Calculated properties

At the r2SCAN meta-GGA level, Fe4Pt9Au3 [P4/mmm, no. 123] (remark: the magnetic order is undecided) shows a largest local moment of 3.56 μB, a magnetisation μ0M of 0.81 T, a magnitude of the spin polarization at the Fermi level of 12 % and an energy advantage of parallel spin alignment over the best alternative arrangement of 0.0 meV per magnetic atom. According to r2SCAN meta-GGA, MgFeScS4 [Imma, no. 74] has a largest local moment of 3.63 μB, a magnetisation μ0M of 0.00 T and an energy advantage of parallel spin alignment over the best alternative arrangement of -73 meV per magnetic atom. According to r2SCAN meta-GGA, cubic barium manganite has a largest local moment of 2.44 μB, a magnetisation μ0M of 0.00 T and an energy advantage of parallel spin alignment over the best alternative arrangement of -86 meV per magnetic atom. As measured, BaMnO3 (hexagonal, P63/mmc) has an ordered moment of 3 μB (for Mn, 1.8 K). At the r2SCAN+U level, O1-CoO2 [P-3m1] shows a largest local moment of 1.04 μB, a magnetisation μ0M of 0.00 T and an energy advantage of parallel spin alignment over the best alternative arrangement of -18 meV per magnetic atom. At the r2SCAN meta-GGA level, Na3Ti4F18 [R-3, no. 148] (remark: the magnetic order is undecided) shows a largest local moment of 0.65 μB and a magnetisation μ0M of 0.03 T. At the r2SCAN+U level, RbVO2 [I-42d, no. 122] shows a largest local moment of 1.48 μB, a magnetisation μ0M of 0.34 T and an energy advantage of parallel spin alignment over the best alternative arrangement of 8 meV per magnetic atom. At the r2SCAN+U+rVV10 level, RbCrCl3 [I4/mcm, no. 140] shows a largest local moment of 3.47 μB, a magnetisation μ0M of 0.38 T, a magnitude of the spin polarization at the Fermi level of 100 % and an energy advantage of parallel spin alignment over the best alternative arrangement of 9.7 meV per magnetic atom. At the r2SCAN+rVV10 level, Rb2CrF6 [P63mc, no. 186] (remark: the magnetic order is undecided) shows a largest local moment of 1.61 μB, a magnetisation μ0M of 0.17 T and an energy advantage of parallel spin alignment over the best alternative arrangement of 0.0 meV per magnetic atom.